{"formula": "W2VGe6", "sg": "No. 12", "xc": "MACE-MPA-0 (machine-learned potential)", "bulk modulus B_0 [GPa]": 152}
{"formula": "Mo5Ta", "sg": "No. 123", "xc": "optB88-vdW", "calculated band gap E_g [eV]": 0.00}
{"formula": "InVC2", "sg": "R3m", "case": "(11-20) surface, 10.2 Å film", "xc": "LDA", "remark": "doubtful: it includes the strain energy of another functional's geometry", "surface energy σ [J/m2]": 1.80}
{"formula": "rutile SnO2 (001) surface", "case": "6.4 Å film", "xc": "HSE06@PBE", "conduction band minimum below the vacuum level [eV]": 5.86, "observed": "SnO2 (P42/mnm): electron affinity 4.9 eV"}
{"formula": "MoNbS4", "sg": "No. 8", "xc": "PBE+D3(BJ)", "formation energy [eV per atom]": -1.10}
{"formula": "VGeH", "sg": "No. 187", "xc": "PBE", "mean atomic volume [Å³ per atom]": 10.7}
{"formula": "cubic perovskite PbSnO3", "sg": "Pm-3m", "xc": "PBEsol", "unit-cell parameter a [Å]": 4.075, "mass density [g/cm^3]": 9.173, "mean nearest-neighbour distance [Å]": 2.207, "average distance d_avg from Pb to the 12 nearest atoms [Å]": 2.882, "observed": "PbSnO3 (phase not stated): density 8.1 g/cm³"}
{"formula": "HfZrGe2O8", "sg": "C222", "xc": "PBE", "bulk modulus B_0 [GPa]": 168}
{"formula": "WTiO5 (100) surface", "sg": "No. 31", "case": "5.7 Å film", "xc": "r2SCAN", "remark": "doubtful: it includes the strain energy of another functional's geometry", "surface energy σ [J/m2]": 0.74}
{"formula": "VInLi4O6", "sg": "No. 8", "xc": "PBEsol", "mean atomic volume [Å³ per atom]": 11.6}
{"formula": "ordered Sc0.5In0.5N (11-20) surface", "sg": "No. 156", "case": "8.9 Å film", "xc": "r2SCAN", "conduction band minimum below the vacuum level [eV]": 3.16}
{"formula": "AlGaAsSb", "sg": "No. 25", "case": "neutral Ga-on-Al antisite (Ga_Al), 32-atom cell", "xc": "PBE", "mean outward relaxation of the nearest neighbours around the defect [Å]": 0.004, "largest displacement magnitude among host-lattice atoms [Å]": 0.009}
{"formula": "ordered Ge0.8Si0.2 (100) surface", "sg": "No. 12", "case": "17.4 Å film, hydrogen-capped", "xc": "PBE", "calculated band gap E_g [eV]": 0.59, "observed": "bulk Ge0.8Si0.2 (alloy, Fd-3m): band gap 0.86 eV (single crystal)"}
{"formula": "TiPdPt2Si3Ge", "sg": "Pm", "xc": "r2SCAN", "electronic density of states near the Fermi level (within about 0.4 eV) [states/eV per atom]": 0.425}
{"formula": "Fe2BaPAs", "sg": "No. 107", "xc": "PBEsol", "electronic density of states near the Fermi level (within about 0.2 eV) [states/eV per atom]": 0.578}
{"formula": "Ge3Si", "sg": "P-1", "case": "neutral Si interstitial, 32-atom cell", "xc": "PBE", "largest displacement magnitude among host-lattice atoms [Å]": 1.515}